Calculations on the La1 Mo1 O4(112) surface (space group I4$_1$/a) with r²SCAN (remark: perhaps lowered by a distortion) yield a surface energy of 0.8 J m-2.